Computed values

rVV10+SOC gives Hf4FeZn (P4/mmm) an average DOS within approximately ±0.4 eV of the Fermi level of 0.812 states/eV per atom. GGA-PBEsol gives an Ag-on-Ta substitution in A15 Ta3Au (1-in-24 replacement) a substitutional energy of 0.78 eV. r²SCAN gives a Pt-on-Ti substitution in Ti2InN (P63/mmc, hexagonal) (1-in-16 replacement) an average DOS within approximately ±0.4 eV of the Fermi level of 0.464 states/eV per atom. r²SCAN-L predicts that Cs4Ca4AsPSb2 (I4mm, tetragonal) has a cell volume per atom of 39.2 A^3/atom. r²SCAN gives the (010) surface of TlNi3O6 (C2/m, monoclinic) (film thickness 12.7 Å) (remark: doubtful) a surface energy of 0.99 J/m². r²SCAN gives the (11-20) surface of LaRh2CoGa4 (R-3m) (4.2 Å film) an average DOS within approximately ±0.2 eV of the Fermi level of 0.617 states/eV per atom. r²SCAN+SOC gives the (100) surface of BaIrCu (C2/m) (5.3 Å film) an E_vac − E_F of 2.32 eV. PET-OMat-S+D3(BJ) (machine-learned potential) gives Ga2TeSe (P3m1) a cell volume per atom of 27.1 A^3/atom. r²SCAN gives ZnGaBi (F-43m) (remark: without LO-TO splitting) a highest Γ-point phonon frequency of 119 cm^-1. HSE predicts that Bi3ScO6 (R-3, rhombohedral) has a strong-absorption edge at α = 10 × 10⁴ cm⁻¹ of 4.026 eV, an optical reflectivity at a wavelength of 589 nm of 16.88 %, a n(589 nm) of 2.395, an optical extinction coefficient at a wavelength of 589 nm of 0.000, a n(193 nm) of 2.308 and an optical extinction coefficient at a wavelength of 193 nm of 1.672. HSE gives Sc3Pt7Si4 (P-1, triclinic) an average DOS within approximately ±0.4 eV of the Fermi level of 0.302 states/eV per atom. r²SCAN+SOC gives the (11-20) surface of CaCu2As2 (P-3m1) (4.0 Å film) an E_vac − E_F of 4.22 eV. SCAN+rVV10 predicts that the (100) surface of HfTi2O (Cmmm) (6.9 Å film) has an average DOS within approximately ±0.2 eV of the Fermi level of 1.042 states/eV per atom. LDA predicts that neutral interstitial O in V6Ge2P (P31m, trigonal) (vs. pure elements, 27 atoms/cell) (remark: doubtful: it includes the strain energy of another functional's geometry) has a defect formation energy of -3.04 eV. vdW-DF2 predicts that a neutral Cu-on-Pt antisite in BaPt3Cu2 (P6/mmm) (36-atom cell, from the pure elements) (remark: doubtful: it includes the strain energy of another functional's geometry) has a defect formation energy of 0.22 eV. MACE-MPA-0 (machine-learned potential) gives the (10-11) surface of Ir4Ni (R-3m, rhombohedral) (film thickness 9.3 Å) a surface energy of 2.69 J/m².